amorphous In-Ga-Zn oxide (In:Ga:Zn = 5:1:3), O atom (neighbours Ga at 1.84 Å (which has 4 O), In at 2.09 Å (5 O), In at 2.14 Å (6 O)), defect-free, quenched sample 2
functional: r²SCAN ΔSCF
remark: not checked against measurements; a learned potential made the glass
XPS chemical shift ΔE$_b$ of the O 1s level relative to its mean in the defect-free film: 0.29 eV

O atom loss from the rearranged gas-phase Hf(O)H$_2$⁺ ion to give HfH$_2$⁺
functional: ωB97M-V//ωB97X-D3(BJ)
remark: not checked against measurements
dissociation energy at 0 K: 7.53 eV